compound  symmetry  theory  result
RbPb₂LaCl₈  Pmmm  r2SCAN+rVV10  c-axis electron effective mass 0.40 m0; electron effective mass along a 0.43 m0; conduction-band effective mass along b 1.1 m0
Cs2ZrGe2O7  C2/c  r2SCAN  effective mass of electrons at an angle of 2° to the crystallographic a axis 0.47 m0; conduction-band effective mass along b 0.52 m0; electron effective mass at 2° from the normal to the ab plane 1.0 m0